DFT results

ZnCd2Hg2Se5 (C2) was studied in G0W0@r2SCAN, where its calculated difference between the direct and fundamental G0W0 band gaps without excitonic effects equals 0.00 eV.